DFT results

1. InNbS$_2$ (space group #160): DFT-r2SCAN atomic volume 21.1 Å³ per atom
2. MgPoF$_6$ (space group #148): DFT-PBEsol atomic volume 15.9 Å³ per atom